Ru/o-Hf$_{0.5}$Zr$_{0.5}$O$_{2}$/Ru stack in short circuit ((111)-oriented Pca2_1 film, (0001)-oriented metal), 6 cation planes thick, ordered alloy, hcp Ru strained to fit the film, abrupt single-domain model, polarization counted from cubic fluorite, with 1/2 O removed and 1/2 F added for each outermost cation at its top interface, polarized away from the top interface; HSE06 band edges on the r²SCAN+rVV10 line-up (remark: this method missed its lab check); electron barrier height for polarization directed away from the interface 2.02 eV; φ$_{Bn}$ at the interface where P points from the film into the electrode 2.47 eV; E$_{F}$ − E$_{V}$ at the interface that the polarisation points away from 3.71 eV; Schottky barrier for holes Φ$_{Bp}$ (P toward the contact) 3.26 eV
a shorted capacitor of polar (Pca21) HfO2 (111) between N-ended VN(111) electrodes, 6 cation planes thick, rock-salt VN strained to fit the film, abrupt single-domain model, polarization counted from cubic fluorite; RPBE on r²SCAN+rVV10 geometries (remark: the same calculation in HSE06 missed its lab check; the electrode is strained by up to 7.3%; an electrode reconstructed; sensitive to the k-mesh; sensitive to spin); electron barrier height for polarization directed away from the interface 1.52 eV; φ$_{Bn}$ at the interface where P points from the film into the electrode 1.72 eV; E$_{F}$ − E$_{V}$ at the interface that the polarisation points away from 3.04 eV; Schottky barrier for holes Φ$_{Bp}$ (P toward the contact) 2.84 eV
short-circuited RuAl(110)/HfO$_{2}$(001)/RuAl(110) capacitor with a ferroelectric Pca2_1 film, MFM stack with abrupt interfaces, single-domain FE of 8 cation layers, CsCl-type RuAl strained to the FE lattice, P counted from nonpolar cubic fluorite; PBEsol on r²SCAN+rVV10 geometries (remark: the same calculation in HSE06 missed its lab check); electron barrier height for polarization directed away from the interface 1.61 eV; φ$_{Bn}$ at the interface where P points from the film into the electrode 2.03 eV; E$_{F}$ − E$_{V}$ at the interface that the polarisation points away from 2.81 eV; Schottky barrier for holes Φ$_{Bp}$ (P toward the contact) 2.39 eV
VN/o-ZrO$_{2}$/VN stack in short circuit ((001)-oriented Pca2_1 film, N-terminated (111) electrodes), 8 cation layers thick, VN (NaCl structure) strained to the film's in-plane lattice, single-domain state, abrupt interfaces, polarization zero at cubic fluorite; PBEsol on r²SCAN+rVV10 geometries (remark: the same calculation in HSE06 missed its lab check; the electrode is strained by up to 5.0%; an electrode reconstructed); electron barrier height for polarization directed away from the interface 1.77 eV; φ$_{Bn}$ at the interface where P points from the film into the electrode 2.22 eV; E$_{F}$ − E$_{V}$ at the interface that the polarisation points away from 2.11 eV; Schottky barrier for holes Φ$_{Bp}$ (P toward the contact) 1.66 eV
a shorted capacitor of tetragonal (P4mm) PbTiO3 (001) between Pt(001) electrodes, 17 cation planes thick, ending in TiO2, fcc Pt strained to fit the film, abrupt single-domain model, with Hf in place of all the outermost cations at its top interface, polarized toward the top interface; HSE06 band edges on the r²SCAN+rVV10 line-up (remark: this method missed its lab check); electron barrier height for polarization directed away from the interface 1.58 eV; φ$_{Bn}$ at the interface where P points from the film into the electrode 2.19 eV; E$_{F}$ − E$_{V}$ at the interface that the polarisation points away from 1.40 eV; Schottky barrier for holes Φ$_{Bp}$ (P toward the contact) 0.79 eV
Al(111)/wz-Al$_{0.67}$Sc$_{0.33}$N(0001)/Al(111) heterostructure under short-circuit conditions, 8 cation planes thick, ordered alloy with zigzag chains of the rarer cation, fcc Al strained to fit the film, abrupt single-domain model, with 1/3 N removed for each outermost cation at its top interface, polarized toward the top interface; RPBE on r²SCAN+rVV10 geometries (remark: the same calculation in HSE06 missed its lab check; an electrode reconstructed); electron barrier height for polarization directed away from the interface 0.75 eV; φ$_{Bn}$ at the interface where P points from the film into the electrode 0.42 eV; E$_{F}$ − E$_{V}$ at the interface that the polarisation points away from 2.14 eV; Schottky barrier for holes Φ$_{Bp}$ (P toward the contact) 2.46 eV
Mo/o-Hf$_{0.5}$Zr$_{0.5}$O$_{2}$/Mo stack in short circuit ((001)-oriented Pca2_1 film, (110)-oriented metal), film thickness 8 cation layers, ordered cations, bcc Mo constrained to the film's in-plane lattice, abrupt junctions, one domain, P vs. cubic fluorite, top interface fully Y-substituted in its last cation plane and deficient by 1/2 O per cation of that plane, P towards the substituted interface; PBEsol on r²SCAN+rVV10 geometries (remark: the same calculation in HSE06 missed its lab check); electron barrier height for polarization directed away from the interface 1.26 eV; φ$_{Bn}$ at the interface where P points from the film into the electrode 0.71 eV; E$_{F}$ − E$_{V}$ at the interface that the polarisation points away from 2.75 eV; Schottky barrier for holes Φ$_{Bp}$ (P toward the contact) 3.30 eV
short-circuited Ag(001)/KNbO$_{3}$(001)/Ag(001) capacitor with a tetragonal P4mm film, 16 cation layers, NbO$_{2}$-terminated bottom and KO-terminated top, fcc Ag strained to match the film, abrupt interfaces, single domain, polarization up after spontaneous reversal from down; PBEsol with a finer k-mesh on r²SCAN+rVV10 geometries (remark: the same calculation in HSE06 missed its lab check; sensitive to the k-mesh; carriers spilled into the film in r2SCAN+rVV10, so barriers and fields reflect a pinned band edge, not the interface); electron barrier height for polarization directed away from the interface -0.48 eV; φ$_{Bn}$ at the interface where P points from the film into the electrode 0.62 eV; E$_{F}$ − E$_{V}$ at the interface that the polarisation points away from 2.04 eV; Schottky barrier for holes Φ$_{Bp}$ (P toward the contact) 0.94 eV
Ru/o-ZrO$_{2}$/Ru stack in short circuit ((001)-oriented Pca2_1 film, (0001)-oriented metal), 8 cation layers thick, hcp Ru strained to match the film, abrupt interfaces, single domain, polarization relative to cubic fluorite; PBEsol with a finer k-mesh on r²SCAN+rVV10 geometries (remark: the same calculation in HSE06 missed its lab check; the electrode is strained by up to 5.5%); electron barrier height for polarization directed away from the interface 1.71 eV; φ$_{Bn}$ at the interface where P points from the film into the electrode 1.89 eV; E$_{F}$ − E$_{V}$ at the interface that the polarisation points away from 2.14 eV; Schottky barrier for holes Φ$_{Bp}$ (P toward the contact) 1.96 eV
Pt(111)/wz-Al$_{0.67}$Sc$_{0.33}$N(0001)/Pt(111) heterostructure under short-circuit conditions, 8 cation planes thick, ordered alloy with zigzag chains of the rarer cation, fcc Pt strained to fit the film, abrupt single-domain model, with 1/3 N added for each outermost cation at its top interface, polarized toward the top interface; LDA on r²SCAN+rVV10 geometries (remark: the same calculation in HSE06 missed its lab check); electron barrier height for polarization directed away from the interface 1.47 eV; φ$_{Bn}$ at the interface where P points from the film into the electrode 1.80 eV; E$_{F}$ − E$_{V}$ at the interface that the polarisation points away from 1.30 eV; Schottky barrier for holes Φ$_{Bp}$ (P toward the contact) 0.97 eV
short-circuited Pt(001)/BaTiO$_{3}$(001)/Pt(001) capacitor with a tetragonal P4mm film, single-domain BaO-terminated slab at -1% biaxial misfit strain, 17 cation layers thick, fcc Pt constrained to the slab's in-plane lattice, abrupt contacts; r²SCAN+rVV10 (remark: the same calculation in HSE06 missed its lab check); electron barrier height for polarization directed away from the interface 0.50 eV; φ$_{Bn}$ at the interface where P points from the film into the electrode 0.96 eV; E$_{F}$ − E$_{V}$ at the interface that the polarisation points away from 1.76 eV; Schottky barrier for holes Φ$_{Bp}$ (P toward the contact) 1.30 eV
Ta/o-Hf$_{0.5}$Zr$_{0.5}$O$_{2}$/Ta stack in short circuit ((001)-oriented Pca2_1 film, (110)-oriented metal), sharp-interface monodomain model, 8 cation planes, ordered alloy supercell, Ta (bcc, Im-3m) strained to the film's in-plane cell, cubic fluorite reference for P; PBEsol with a finer k-mesh on r²SCAN+rVV10 geometries (remark: the same calculation in HSE06 missed its lab check); electron barrier height for polarization directed away from the interface 1.04 eV; φ$_{Bn}$ at the interface where P points from the film into the electrode 1.35 eV; E$_{F}$ − E$_{V}$ at the interface that the polarisation points away from 3.01 eV; Schottky barrier for holes Φ$_{Bp}$ (P toward the contact) 2.71 eV
W/o-Hf$_{0.5}$Zr$_{0.5}$O$_{2}$/W stack in short circuit ((001)-oriented Pca2_1 film, (110)-oriented metal), 8 cation planes thick, ordered alloy, bcc W strained to fit the film, abrupt single-domain model, polarization counted from cubic fluorite, with 1 O removed for each outermost cation at its top interface, polarized toward the top interface; TASK on r²SCAN+rVV10 geometries (remark: the same calculation in HSE06 missed its lab check); electron barrier height for polarization directed away from the interface 1.66 eV; φ$_{Bn}$ at the interface where P points from the film into the electrode 0.60 eV; E$_{F}$ − E$_{V}$ at the interface that the polarisation points away from 3.65 eV; Schottky barrier for holes Φ$_{Bp}$ (P toward the contact) 4.71 eV
Pd(111)/wz-ZnO(0001)/Pd(111) heterostructure under short-circuit conditions, idealized single-domain stack with sharp interfaces, film of 8 cation planes, its in-plane lattice imposed on cubic close-packed Pd; PBEsol in Quantum ESPRESSO on r²SCAN+rVV10 geometries (remark: the same calculation in HSE06 missed its lab check; sensitive to spin; a band edge is near the Fermi level in r2SCAN+rVV10, so carriers may spill into the film); electron barrier height for polarization directed away from the interface -0.13 eV; φ$_{Bn}$ at the interface where P points from the film into the electrode 0.03 eV; E$_{F}$ − E$_{V}$ at the interface that the polarisation points away from 0.91 eV; Schottky barrier for holes Φ$_{Bp}$ (P toward the contact) 0.75 eV
short-circuited Ir(001)/BaTiO$_{3}$(001)/Ir(001) capacitor with a tetragonal P4mm film, 17 cation planes thick, ending in TiO2, fcc Ir strained to fit the film, abrupt single-domain model; PBEsol with a finer k-mesh on r²SCAN+rVV10 geometries (remark: the same calculation in HSE06 missed its lab check; carriers spilled into the film in r2SCAN+rVV10, so barriers and fields reflect a pinned band edge, not the interface); electron barrier height for polarization directed away from the interface 0.24 eV; φ$_{Bn}$ at the interface where P points from the film into the electrode -0.25 eV; E$_{F}$ − E$_{V}$ at the interface that the polarisation points away from 1.57 eV; Schottky barrier for holes Φ$_{Bp}$ (P toward the contact) 2.05 eV
a shorted capacitor of tetragonal (P4mm) KNbO3 (001) between LaO-ended LaNiO3(001) electrodes, 17 cation planes thick, ending in NbO2, cubic perovskite LaNiO3 strained to fit the film, abrupt single-domain model; HSE06 band edges on the r²SCAN+rVV10 line-up (remark: this method missed its lab check; sensitive to the k-mesh; carriers spilled into the film in r2SCAN+rVV10, so barriers and fields reflect a pinned band edge, not the interface; rough, as the potential in the film isn't linear); electron barrier height for polarization directed away from the interface -0.12 eV; φ$_{Bn}$ at the interface where P points from the film into the electrode -0.14 eV; E$_{F}$ − E$_{V}$ at the interface that the polarisation points away from 3.01 eV; Schottky barrier for holes Φ$_{Bp}$ (P toward the contact) 3.03 eV